Simulation summary

formula, space group, system, functional, density of states within about 0.2 eV of the Fermi level [states/eV per atom]
Zr3AlO, "Cmcm, #63", (001)-plane biaxial strain: +1.5%, DFT-LDA, 0.590